According to r²SCAN, a Zn atom (bonded to 5 O at 1.91 to 2.47 Å) in amorphous InGaZnO4 (cooled at 270 K/ps) (defect-free, quenched sample 1) (remark: such values missed their lab check; a learned potential made the glass) has a ⁶⁷Zn quadrupole coupling constant (C_Q) of 24.7 MHz and a quadrupolar asymmetry parameter η$_{Q}$ of 0.53.